Computed values

α-cristobalite SiO2(101) with 4.9 single silanols per nm², reaction O-Si(nPr)Cl2* + H → O-Si(nPr)Cl* + HCl (ligand's removal by a hydrogen atom; following O-H* + Si(nPr)Cl3 → O-Si(nPr)Cl2* + HCl; the grafted Si is bonded to one O of the surface), 1.63 nm² cell; HSE06-D3(BJ)//r2SCAN+rVV10 (remark: not checked against measurements); adsorption energy before reaction (negative if bound): -0.02 eV; reaction energy (from the separated reactants to the separated products): 0.45 eV; reaction energy (from the separated reactants to the adsorbed products, before desorption): 0.10 eV; desorption energy of the gaseous product: 0.36 eV
dimer-reconstructed Si(100)-(2×1) surface with each dimer atom capped by one F, etch step (*Ge)SiF3 + HF(g) → *GeH + SiF4(g) (HF breaking the last Si-Ge back bond; once the site has reacted with 2 F2; Ge in place of two of the site's Si neighbours), 1.18 nm² cell; HSE06-D3(BJ)//r2SCAN+rVV10 (remark: not checked against measurements); adsorption energy before reaction (negative if bound): -0.22 eV